First-principles data

Formula; Case; Method; Remark; Ta 4f core-level shift (CLS) referenced to the same atom in the defect-free cell [eV]
metal-insulator-metal stack (amorphous HfO2, TaN(001) electrodes, O excess of 4.8 atoms/nm²); "Ta atom (bonded to 1 O at 2.07 Å, 5 N at 2.16 to 2.33 Å and 1 Ta at 2.84 Å; bonded to the added O; 1.7 Å into the electrode from the electrode's outer plane) at interstitial O (3.2 Å into the electrode from the electrode's outer plane) in a stack"; LAK ΔSCF on r2SCAN geometries; "atoms' shifts narrowly missed their lab check; one small model of the interface; the stack has a lower, rebuilt form; includes a wider rearrangement of the stack"; -0.79